Calculated properties

[r2SCAN+rVV10 with HSE06 band edges] galena (PbS) (Fm-3m), Na on Pb's site, with the pure elements as reservoirs (remark: not checked against measurements): defect formation energy E^f for a mid-gap Fermi level = -1.28 eV, most stable charge state with the Fermi level at midgap = -1 e